Simulation summary

| formula | method | result |
|---|---|---|
| Im-3m W(111) on Fm-3m K2O(111) | r2SCAN+rVV10 | shortest nearest-neighbor distance across the interface 1.99 angstrom; potential step due to the interface dipole 4.76 eV |
| Cu₃Au(111)/Hf(0001) interface | r2SCAN+rVV10 | ideal work of separation (W_sep) 3.84 J m-2; shortest nearest-neighbor distance across the interface 2.62 angstrom; work function difference (film minus the substrate) 0.155 eV |